B3LYP-D4/C-PCM with no outer waters run on aqueous species WOCl2(OH)2(H2O)⁻, distorted octahedron, spin multiplicity 2 finished: minimum bond length r_min(W–Cl) = 2.447 Å, length of the longest tungsten–chlorine bond = 2.460 Å, W–O_oxo distance = 1.721 Å, r(W-OH) = 1.972 Å, W–Ow bond distance = 2.428 Å